{"formula": "Nb_3 supported on non-terminated Ge(100) with a p(2×2) buckled-dimer structure", "case": "lowest total energy among the structures sampled, no cluster-surface reaction", "xc": "rev-vdW-DF2", "remark": "the same calculation in r2SCAN+rVV10 missed its lab check; may include a change of the surface itself; an atom lies within the surface; rests on an intact structure that is metastable against reacting with the surface; the flat form isn't level", "energy to detach one atom as an isolated adatom [eV]": 1.09}
{"formula": "4H-SiC", "case": "oxygen–scandium defect pair (O_{i}–Sc_{Si}), 4H polytype, charge 0, spin 1/2, on the quasi-cubic site of Si, about Cs symmetry, nucleus: Sc with 1 O at 2.03 Å and 5 C at 2.08 to 2.77 Å, part of the defect, 2.42 Å from the atom with the most spin", "xc": "PBEsol on HSE06 geometries", "remark": "transition-metal guests' couplings missed their lab check", "isotropic ⁴⁵Sc hyperfine coupling a [MHz]": -20.1, "axial ⁴⁵Sc hyperfine coupling b (A∥ = a + 2b) [MHz]": 4.40}
{"formula": "SiH3N(CH3)2 adsorbed on the Cl-precovered (8.5 nm⁻²), Co/Si-terminated CoSi(100) surface", "case": "lateral cell area: 1.17 nm²", "xc": "RPBE//rev-vdW-DF2", "remark": "the same calculation in rev-vdW-DF2 missed its lab check on clean surfaces; the surface itself rearranges", "adsorption energy (negative if bound) [eV]": 0.19}
{"formula": "[PdI(H2O)3]⁺ in aqueous solution", "case": "square-planar geometry, singlet state", "xc": "B3LYP-D4/C-PCM with no outer waters", "bond length from Pd to I [Å]": 2.610, "shortest bond length from Pd to water [Å]": 2.048, "longest bond length from Pd to water [Å]": 2.144}
{"formula": "gas-phase dissociation SnCl3(hfac)⁻ → SnCl2(hfac) + Cl⁻", "case": "hfac: hexafluoroacetylacetonato", "xc": "ωB97M-V//ωB97X-D3(BJ)", "remark": "not checked against measurements", "dissociation energy at 0 K [eV]": 2.70}
{"formula": "reaction Ni(CH2CHCH2)2(g) + 4 chd(g) → Ni(s) + 4 C6H6(g) + 3 C2H4(g) + 3 H2(g)", "case": "chd: 1,3-cyclohexadiene", "xc": "ωB97M(2) with measured sublimation enthalpies", "remark": "the same calculation in ωB97M-V missed its lab check", "reaction enthalpy at 298 K [eV]": -0.21}
{"formula": "wurtzite AlN", "case": "titanium–calcium defect pair (Ti_{Al}–Ca_{Al}), charge +1, spin 1/2, about C1 symmetry, nucleus: N with 3 Al at 1.90 to 1.94 Å and 1 Ca at 2.21 Å, with the most spin", "xc": "DD-PBE0 on HSE06 geometries", "isotropic ¹⁴N hyperfine coupling a [MHz]": 23.4, "axial ¹⁴N hyperfine coupling b (A∥ = a + 2b) [MHz]": 35.6, "quadrupole coupling eQVzz/h of ¹⁴N [MHz]": 5.04, "net spin on the atom (in its Voronoi cell) [electrons]": 0.747}
{"formula": "ordered In0.125Al0.875N", "sg": "Cm, no. 8", "case": "selenium-on-nitrogen substitution (Se_{N}), alloy with ordered site occupancy, 2a crystallographic site with 4 adjacent aluminum atoms, 1.94 Å away on average", "xc": "DD-RSH-CAM", "distance from the Se atom to its nearest neighbour, Al (charge +1) [Å]": 2.33, "displacement of the Se atom from the lattice site (charge +1) [Å]": 0.12}